Simulation summary

r2SCAN+SOC predicts that tetragonal BaFe2As2 (I4/mmm) has a N(E) within ~0.2 eV of EF of 0.586 states/eV per atom.
GGA-PBE predicts that B20 NiSi (-3% [111] uniaxial strain) (remark: doubtful: the k-mesh, or the interpolation on it, may be too coarse) has a N(E) within ~0.2 eV of EF of 0.341 states/eV per atom.
GGA-PBEsol gives VCo₂Al (Fm3̄m) a N(E) within ~0.2 eV of EF of 0.545 states/eV per atom, a Fermi-surface average of vF of 2.322 10⁵ m/s, an electron spin polarization in an energy window around EF of 79.31 %, a G_VRH of 109.1 GPa, a VRH Young's modulus of 280.1 GPa and a stiffness matrix element C11 of 318.3 GPa.
LDA gives a two-dimensional crystal of Sn₂HfTe₄Se₂ (cell parameters taken from Sn₂GeTe₄Se₂) a N(E) within ~0.2 eV of EF of 0.280 states/eV per atom.
r²SCAN predicts that Ta₂B (P3̄m1) has a N(E) within ~0.2 eV of EF of 0.662 states/eV per atom and a Fermi-surface average of vF of 4.237 10⁵ m/s.
GGA-PBE predicts that Re₃B (Cmcm) (pressure: 6 GPa) has a N(E) within ~0.2 eV of EF of 0.548 states/eV per atom.
RPBE predicts that a two-dimensional crystal of NbWS₂Se₂ (in-plane strain: +0.75%, biaxial) has a N(E) within ~0.2 eV of EF of 0.500 states/eV per atom.
revPBE gives ScFePd (Imma) a N(E) within ~0.2 eV of EF of 0.887 states/eV per atom, an electron spin polarization in an energy window around EF of -42.12 % and a highest spin moment of any atom of 2.493 μ_B.